First-principles data

interstitial B near the interface of HfO2/SiO2 on Si(001) (model 2), 0.0 Å into the amorphous SiO2 from interface 3, the second interface of SiO2 with HfO2, bonded to 2 O at charge +3, bonded to 2 Hf + 1 O at charge -1; HISS (remark: one site in one model; shallow levels aren't counted; includes a wider rearrangement of the stack; the defect moves or rebonds away from this site; its depth differs with its charge); charge state stable for all Fermi levels in the Si band gap: 1 e
O vacancy with added H and OH near the interface of SiO2 on Si(001) (model 3), 0.4 Å from interface 1 on the amorphous SiO$_{2}$ side; HISS (remark: one site in one model; shallow levels aren't counted; a lower structure may be missing; its depth differs with its charge); charge state stable for all Fermi levels in the Si band gap: 0.00 e
V_Si with 4 H atoms added, near the interface of Si$_{4}$O$_{5}$N$_{2}$ on Si(001), at a depth of 1.0 Å in the Si from interface 1; TASK (remark: one site in one model; shallow levels aren't counted); charge state stable for all Fermi levels in the Si band gap: 0.00 e
O vacancy near the interfaces of Hf$_{0.5}$Zr$_{0.5}$O$_{2}$ over SiO$_{2}$ on Si(001), lower Si(001)/a-SiO$_{2}$ interface (interface 4), 1.0 Å into the a-SiO$_{2}$, site bonded to 2 Si; DFT-r2SCAN (remark: one site in one model; shallow levels aren't counted); charge state stable for all Fermi levels in the Si band gap: 0.00 e